Calculated properties

compound & space group & method & remark & result \\
\hline
Cu3MnO4 & Cmmm & PBEsol & - & volume 10 Å³ per atom \\
C14H10B2Cl4O4 & P-1 & rVV10 & - & bulk modulus 13 GPa \\
Cd5ZnSe5Te & P3 & r²SCAN & - & hole mass (harmonic mean over directions) 0.271 m_e \\
ordered SrS0.2Se0.8 & Immm & r²SCAN & doubtful & mean electron mass 0.40 electron masses \\